baddeleyite (O2Zr), germanium at the zirconium position, neutral charge state
functional: DFT-r2SCAN
4th shortest Ge–O interatomic distance: 1.95 angstrom
k_stretch(Ge–O) for the 4th nearest O: 3.1 eV/Å²
5th shortest Ge–O interatomic distance: 1.98 angstrom
k_stretch(Ge–O) for the 5th nearest O: 2.3 eV/Å²
6th shortest Ge–O interatomic distance: 2.12 angstrom
k_stretch(Ge–O) for the 6th nearest O: -3.1 eV/Å²